1. cubic Ti2MoPt (Fm-3m, #225): PET-OMAD-S (machine-learned potential) (remark: without LO-TO splitting) highest phonon wavenumber at q = 0 (without LO–TO splitting) 250 1/cm